DFT results

V(Pd)⁰ in Mn₂Pt₉Pd in P4/mmm (48-atom supercell) was studied in BEEF-vdW, where its mean density of states in a window of roughly ±0.4 eV centred on E_F equals 0.996 states/eV per atom, its spin polarisation of the electronic states near the Fermi level equals 10.49 % and its largest local magnetic moment (spin contribution) equals 3.885 μB.
Within r²SCAN, Pd(Ni) (4-fold site) in Sr₂RhNi₃Sb₄ in C222 (1/9 substitution) is found to have a mean density of states in a window of roughly ±0.4 eV centred on E_F of 0.571 states/eV per atom.
Within PBEsol, Ni(Co) (4-fold site) in FeCo₆P₄ in P-6m2 (1/18 substitution) (remark: not the ground state) is found to have a mean density of states in a window of roughly ±0.4 eV centred on E_F of 0.801 states/eV per atom, a spin polarisation of the electronic states near the Fermi level of -36.20 %, a net μ_spin per cell of 6.263 μB and a largest local magnetic moment (spin contribution) of 2.602 μB.
Pt₉ZnIn₂ in P4/mmm was studied in MS1, where its mean density of states in a window of roughly ±0.4 eV centred on E_F equals 0.672 states/eV per atom.
Within r²SCAN, HfSeTe in P3m1 is found to have a mean density of states in a window of roughly ±0.4 eV centred on E_F of 0.158 states/eV per atom.
Y₂ScHf₃Ir₆ in Immm was studied in PBEsol, where its mean density of states in a window of roughly ±0.4 eV centred on E_F equals 0.631 states/eV per atom, its highest zone-center phonon frequency of the computed cell equals 262.9 cm-1 and its ScHfIr₂–YHfIr₂ mixing energy (I4/mmm endmembers as reference) equals 3.863 meV per atom.
Within r²SCAN, LaCoPdP2 in Cmme is found to have a mean density of states in a window of roughly ±0.4 eV centred on E_F of 0.422 states/eV per atom.
Within r²SCAN, Cu(Co) in Fe₂CoPt₂Ni₃ in P4mm (1/4 substitution) is found to have a mean density of states in a window of roughly ±0.4 eV centred on E_F of 0.662 states/eV per atom, a spin polarisation of the electronic states near the Fermi level of -54.43 %, a net μ_spin per cell of 42.22 μB and a largest local magnetic moment (spin contribution) of 3.248 μB.
Within optB88-vdW, Mo(Ti) in ZrTiTa₂N₄ in Pmm2 (1/4 substitution) is found to have a mean density of states in a window of roughly ±0.4 eV centred on E_F of 0.345 states/eV per atom.
Ti₃NbAl₆Pt₆ in Pmm2 was studied in r²SCAN+D3(BJ), where its mean density of states in a window of roughly ±0.4 eV centred on E_F equals 0.581 states/eV per atom and its Nb₂Al₃Pt₃–Ti₂Al₃Pt₃ mixing energy (Pmmn endmembers as reference) equals -13.78 meV per atom.
Within LDA, ScPdNi₄ in F-43m is found to have a mean density of states in a window of roughly ±0.4 eV centred on E_F of 1.309 states/eV per atom.
AuCu₆Sn₅ in P-6m2 was studied in r²SCAN+rVV10, where its mean density of states in a window of roughly ±0.4 eV centred on E_F equals 0.349 states/eV per atom.
Zr(Hf) (site 2 of 3) in Hf₃TaAl₂C₂ in P3m1 (1/12 substitution) was studied in MS-PBEl, where its mean density of states in a window of roughly ±0.4 eV centred on E_F equals 0.319 states/eV per atom.
Mo2Pd10Cu3Ag in Amm2 was studied in HSE06, where its mean density of states in a window of roughly ±0.4 eV centred on E_F equals 0.505 states/eV per atom.
L12 MnPt3 in Pm-3m was studied in r²SCAN, where its mean density of states in a window of roughly ±0.4 eV centred on E_F equals 0.676 states/eV per atom, its spin polarisation of the electronic states near the Fermi level equals 15.00 %, its largest local magnetic moment (spin contribution) equals 4.130 μB and its local orbital moment on the most magnetic species equals 0.008 μB. In experiments on it, the ordered moment is 3.64 μB (Cu3Au type, for Mn, ordered state).
Substitutional vanadium on the Ag site in silver indium selenide (AgInSe₂) in R-3m (1/7 substitution) was studied in PBEsol (remark: doubtful: the moment doesn't fit the electron count, so bands are partly filled on this k-mesh), where its mean density of states in a window of roughly ±0.4 eV centred on E_F equals 0.294 states/eV per atom, its spin polarisation of the electronic states near the Fermi level equals 34.43 %, its net μ_spin per cell equals 2.391 μB and its largest local magnetic moment (spin contribution) equals 2.173 μB.
Within LDA, NbVS₅ in P2₁/m is found to have a mean density of states in a window of roughly ±0.4 eV centred on E_F of 0.419 states/eV per atom.
Ba₃Pd₇In₂ in C2/m was studied in PBEsol (remark: doubtful: it relaxed to a cell whose proportions differ from the given one's by over 8%), where its mean density of states in a window of roughly ±0.4 eV centred on E_F equals 0.440 states/eV per atom, its arithmetic mean of the Voigt and Reuss shear moduli equals 32.56 GPa, its polycrystalline Young's modulus (Hill) equals 86.57 GPa, its elastic modulus C11 equals 129.0 GPa, its elastic modulus C12 equals 59.13 GPa and its elastic modulus C13 equals 58.61 GPa.
Within PBEsol, v(Si)⁰ (site 3 of 5) in Ge₁₀Si₅C in P1 (32-atom supercell) (remark: doubtful: it relaxed to a cell whose proportions differ from the given one's by over 8%) is found to have a mean density of states in a window of roughly ±0.4 eV centred on E_F of 0.197 states/eV per atom.
Within PBEsol, Ge(Si) (site 1 of 4) in TiNi₃Si₈ in R-3m (12.5% Ge substitution) is found to have a mean density of states in a window of roughly ±0.4 eV centred on E_F of 0.407 states/eV per atom.
Ir substituting for Fe in FePt3 in P4/mmm (1 in 8) was studied in r²SCAN, where its mean density of states in a window of roughly ±0.4 eV centred on E_F equals 0.829 states/eV per atom, its spin polarisation of the electronic states near the Fermi level equals -2.62 %, its net μ_spin per cell equals 4.809 μB and its largest local magnetic moment (spin contribution) equals 3.535 μB.
Within PBEsol, Cl substituting for Se (4-fold site) in Ti3Se4 in P63/m (1 in 16) is found to have a mean density of states in a window of roughly ±0.4 eV centred on E_F of 0.581 states/eV per atom.
Within r²SCAN+rVV10, Zr(Pt) in 1T-platinum diselenide (1/9 substitution) is found to have a mean density of states in a window of roughly ±0.4 eV centred on E_F of 0.220 states/eV per atom.
Pt(Ir) (site 1 of 2) in Zr₂MnIr₂CuAl₂ in P-4m2 (1/8 substitution) was studied in r²SCAN+rVV10, where its mean density of states in a window of roughly ±0.4 eV centred on E_F equals 0.405 states/eV per atom.
TiWPt₂Si₄ in P4/mmm was studied in AM05, where its mean density of states in a window of roughly ±0.4 eV centred on E_F equals 0.482 states/eV per atom.
Within LDA, VCr₃ in P4/mmm is found to have a mean density of states in a window of roughly ±0.4 eV centred on E_F of 0.631 states/eV per atom.
Within MS-B86bl, v(Re)⁰ (4-fold site) in Mo₂Re₂S₅Te₃ in Pm (48-atom supercell) is found to have a mean density of states in a window of roughly ±0.4 eV centred on E_F of 0.344 states/eV per atom.
As(Si) in SrNiSi₂ in R-3m (1/16 substitution) was studied in HSE06, where its mean density of states in a window of roughly ±0.4 eV centred on E_F equals 0.233 states/eV per atom.
Within AM05, Bi(Ru) (site 1 of 2) in 9R-barium ruthenate (1/6 substitution) is found to have a mean density of states in a window of roughly ±0.4 eV centred on E_F of 0.571 states/eV per atom.
AlB₃PAs₃ in Pm was studied in GFN1-xTB (tight binding), where its mean density of states in a window of roughly ±0.4 eV centred on E_F equals 0.012 states/eV per atom.
Within TM, v(Ti)⁰ (8-fold site) in Ti₅Co₃ in P6₃/mcm (32-atom supercell) is found to have a mean density of states in a window of roughly ±0.4 eV centred on E_F of 1.110 states/eV per atom.
Hf3Ge2 in P4/mbm was studied in optB88-vdW, where its mean density of states in a window of roughly ±0.4 eV centred on E_F equals 0.672 states/eV per atom.